ordered Si0.5Ge0.5 (Pmma, #51), +1.2% equibiaxial strain in (100) by MACE-MPA-0 (machine-learned potential) => lowest optical phonon at the zone centre (negative if imaginary) 105.9 cm⁻¹